Simulation summary

According to PBE0-1/3+SOC, PtK₂Se₂ [Cmc2₁, orthorhombic] (in the unit cell of K₂PtS₂) has a calculated band gap of 3.57 eV.

According to TM, NiSi₂ [Pnnm, orthorhombic] has an energy of formation of -0.31 eV per atom. When NiSi2 (Fm-3m) is measured, the formation enthalpy is -86.5 kJ/mol (298 K).

According to r2SCAN-L, Ca₂Ba₂As₂O [I4/mmm, tetragonal] has a calculated smallest direct gap of 0.753 eV.

At the PBE0+SOC level, BaO₃ [Aea2, orthorhombic] (under 5 GPa pressure) shows a calculated band gap of 5.67 eV.

At the AM05 level, HgCdPd₂Y₂Ge₄ [C222, orthorhombic] shows an energy of formation of -0.55 eV per atom.

At the vdW-DF2 level, NbTi₃CN₃ [P4mm, tetragonal] shows a volume of 10.6 Å³ per atom.

According to DFT-r2SCAN, PtIrPr [Imma, orthorhombic] has a net moment of 0.73 μB per atom.

According to DFT-PBEsol, NiCuV [P6̄m2, hexagonal] has a lowest optical phonon at the zone centre (negative if imaginary) of -161.0 cm⁻¹.

According to HISS, W2CuPd3 [Pmm2] has a volume of 14.2 Å³ per atom.

At the WC level, ordered W₀.₂₅Mo₀.₇₅C [Pmm2, orthorhombic] shows a density of states within about 0.2 eV of the Fermi level of 0.204 states/eV per atom.

According to AM05, Al₄Ir₆VTa [I4/mmm, tetragonal] has a volume of 13.7 Å³ per atom.

At the DFT-r2SCAN level, Sn₂Sr [Pnma, orthorhombic] shows a shear modulus (Hill average) of 15.51 GPa, a Young's modulus (Hill average) of 39.02 GPa, a highest zone-centre vibration of the computed cell of 193.3 cm⁻¹, a Poisson's ratio (Hill average) of 0.258, a longitudinal speed of sound in a polycrystal of 2.972 km/s and a transverse speed of sound in a polycrystal of 1.698 km/s.